Calculated properties

According to hybrid DFT (HSE06), a Nb–Ca defect pair (Nb_{Hf}–Ca_{Hf}) in monoclinic hafnium dioxide (charge 0, spin 1/2, about C1 symmetry, nucleus: Nb with 7 O at 1.86 to 2.32 Å, part of the defect, 3.73 Å from the atom with the most spin) (remark: not checked against measurements; this charge is never the stable one) has an eQV_zz/h of the ⁹³Nb nucleus of -74.0 MHz and a η of 0.46.